Computed values

IrBe in Pm-3m, (110) facet / r²SCAN (remark: on (110), next to Be and Ir, at a higher saddle than the lowest, with the bond at 1.23 Å) / r2SCAN transition-state energy for N2 dissociation: 0.831 eV
Sr4Zn3Ge in Pmm2, (001) facet / r²SCAN (remark: on the second side of (001), next to Sr and Zn, at a higher saddle than the lowest, with the bond at 1.37 Å) / r2SCAN transition-state energy for N2 dissociation: 0.454 eV
Hf3BN2 in Immm, (010) facet / r²SCAN (remark: on (010), next to B and Hf, at a higher saddle than the lowest, with the bond at 1.30 Å) / r2SCAN transition-state energy for N2 dissociation: 0.919 eV
Ti6PtZn in Pm-3, (100) surface / r²SCAN (remark: on the Ti2Zn side of (100), next to Ti, at a higher saddle than the lowest, with the bond at 1.21 Å) / r2SCAN transition-state energy for N2 dissociation: -1.301 eV
PrGeBi in Cmcm, (010) facet / r²SCAN (remark: on the Pr side of (010), next to Ge and Pr, at a higher saddle than the lowest, with the bond at 1.36 Å) / r2SCAN transition-state energy for N2 dissociation: 1.289 eV
MnFeB3 in Cmcm, (010) surface / r²SCAN (remark: on (010), next to B and Fe, at a higher saddle than the lowest, with the bond at 1.74 Å) / r2SCAN transition-state energy for N2 dissociation: 2.360 eV
Zr4BN3 in Pm-3m, (100) facet / r²SCAN (remark: on the Zr2BN side of (100), next to B and Zr, at a higher saddle than the lowest, with the bond at 1.27 Å) / r2SCAN transition-state energy for N2 dissociation: 0.958 eV
Cu4Al3 in Pm, (010) facet / r²SCAN (remark: on the CuAl side of (010), next to Al, at a higher saddle than the lowest, with the bond at 1.23 Å) / r2SCAN transition-state energy for N2 dissociation: 0.629 eV